Calculated properties

With r²SCAN, we obtain for barium ruthenium oxide (BaRu2O5) [P-3m1] (remark: the magnetic order is undecided) a net magnetization of 0.00 Bohr magnetons per atom. With r2SCAN+U+rVV10, we obtain for cobalt(II,III) oxide (Co3O4) [Fd-3m] a net magnetization of 0.00 Bohr magnetons per atom. Calculations on Hf5Fe2Cu [P4mm] with r²SCAN yield a net magnetization of 0.01 Bohr magnetons per atom. With r²SCAN, we obtain for As1 Fe2 Se3 [Pm] a net magnetization of 0.00 Bohr magnetons per atom. With r2SCAN+rVV10, we obtain for Cu2Se3 [R-3m] a net magnetization of 0.00 Bohr magnetons per atom. Calculations on strontium magnesium sulfide (Sr2Mg3S5) [Pmn2_1] with r²SCAN yield a net magnetization of 0.00 Bohr magnetons per atom. Calculations on O6 Pb1 Sr1 Ta1 Y1 [P4_2/n] with r²SCAN yield a net magnetization of 0.00 Bohr magnetons per atom. Calculations on intermetallic FePd6Ag [Fm-3m] with r²SCAN yield a net magnetization of 0.66 Bohr magnetons per atom. Calculations on Sr2Zn2TiN4 [C2/m] with r²SCAN yield a net magnetization of 0.00 Bohr magnetons per atom. Calculations on intermetallic LaHf4Mo2 [P4/nmm] with r²SCAN (remark: the magnetic order is undecided) yield a net magnetization of 0.10 Bohr magnetons per atom. With r²SCAN, we obtain for B2 Cs26 P6 Te7 [P-3] a net magnetization of 0.00 Bohr magnetons per atom. With r2SCAN+rVV10, we obtain for intermetallic AgSn2Bi3 [P2_1/m] a net magnetization of 0.00 Bohr magnetons per atom. Calculations on strontium oxide (Sr5O3) [P4/nmm] with r²SCAN yield a net magnetization of 0.00 Bohr magnetons per atom. Calculations on aluminum titanium nitride (AlTi3N5) [Pm] with r²SCAN yield a net magnetization of 0.00 Bohr magnetons per atom. Calculations on Ge2 Hf1 N4 [P4_122] with r²SCAN yield a net magnetization of 0.00 Bohr magnetons per atom. Calculations on titanium manganese iron nitride (Ti3MnFe2N) [F-43m] with r²SCAN yield a net magnetization of 0.68 Bohr magnetons per atom. With r2SCAN+U, we obtain for yttrium vanadium oxide (Y2VO5) [P2_12_12_1] (remark: the magnetic order is undecided) a net magnetization of 0.12 Bohr magnetons per atom. With r2SCAN+U+rVV10, we obtain for NiRuCl6 [C2] a net magnetization of 0.00 Bohr magnetons per atom. With r²SCAN, we obtain for intermetallic V3WFe8Ga4 [Pm-3m] a net magnetization of 0.00 Bohr magnetons per atom. Calculations on Nb2 S2 Se1 [P-3m1] with r2SCAN+rVV10 yield a net magnetization of 0.00 Bohr magnetons per atom. With r²SCAN, we obtain for C2 Nb1 O2 Sc3 [P4/mmm] a net magnetization of 0.00 Bohr magnetons per atom. Calculations on AlO(NO3) [P63] with r2SCAN+rVV10 yield a net magnetization of 0.00 Bohr magnetons per atom. Calculations on lithium manganese aluminum hydride (Li2MnAlH6) [Fm-3m] with r²SCAN yield a net magnetization of 0.00 Bohr magnetons per atom. With r²SCAN, we obtain for Ge3Se7 [Cc] a net magnetization of 0.00 Bohr magnetons per atom. Calculations on Cu2SiO3(O2) [P2/c] with r²SCAN yield a net magnetization of 0.00 Bohr magnetons per atom. With r2SCAN+U, we obtain for SrMgVF6 [C2/c] a net magnetization of 0.00 Bohr magnetons per atom. With r²SCAN, we obtain for copper vanadium selenide (Cu4VSe4) [P-43m] a net magnetization of 0.00 Bohr magnetons per atom. With r²SCAN, we obtain for GeSe2S [P21/c] a net magnetization of 0.00 Bohr magnetons per atom. With r²SCAN, we obtain for niobium nitride (Nb5N4) [P321] a net magnetization of 0.00 Bohr magnetons per atom. With r2SCAN+rVV10, we obtain for manganese copper zinc phosphide (MnCuZnP2) [Cm] a net magnetization of 0.04 Bohr magnetons per atom. Calculations on ordered Sb2Te1.5Se1.5 [Cm] with r2SCAN+rVV10 yield a net magnetization of 0.00 Bohr magnetons per atom. With r2SCAN+rVV10, we obtain for yttrium manganese phosphide (Y2Mn3P4) [Pnma] a net magnetization of 0.00 Bohr magnetons per atom.